Computed values

- cubic nickelous oxide: r2SCAN meta-GGA TO phonon at Γ 385 cm⁻¹; vs experiment: zone-centre TO phonon = 387 cm⁻¹ (298 K, neutron scattering)
- terbium iron garnet (TbIG): r²SCAN0 (remark: 4f levels left out) theoretical least direct gap 4.61 eV